* the reaction HCOOH* → HCO* + OH* on Mo(110) precovered with 1.8 CH2CHCHCH2 per nm², 1.12 nm² cell: r²SCAN+rVV10//rev-vdW-DF2 (remark: not checked against measurements; the layer has a lower arrangement that the search missed) reaction energy with each species adsorbed separately -1.69 eV
* MgF2(110), ligand transfer F* + SiCl2(CH3)2 → Cl* + SiFCl(CH3)2, which hands Cl to a top Mg atom (originally bonded to 5 F), 1.58 nm² slab cell: ωB97M-V//r²SCAN+rVV10 (remark: not checked against measurements; the ligand ends on another atom) ΔE from the most strongly bound state found to the isolated products 1.37 eV